| crystal | space group | system | method | remark | result |
|---|---|---|---|---|---|
| PtNiCu2 | P4mm | - | DFT-PBEsol | - | K0 207 GPa |
| Ta3NbZn4 | No. 107 | - | DFT-PBEsol | - | ΔEf 0.2 eV/atom |
| PdCu2Al (110) | No. 216 | 8.3 Å film | DFT-PBEsol | doubtful | DOS within ~0.2 eV of EF 0.295 states/eV per atom |
| Ti9AlGa5 | No. 8 | - | N12 | - | net magnetization 0.0 μB/atom |